Task: estimate the DFT (r2SCAN) result for BaNiTe2 (Cmcm).
Answer: magnetization M 0.00 μ_B/atom

Task: estimate the DFT (r2SCAN) result for Hf3Fe3GaGe2 (P-62m).
Answer: formation enthalpy -0.49 eV/atom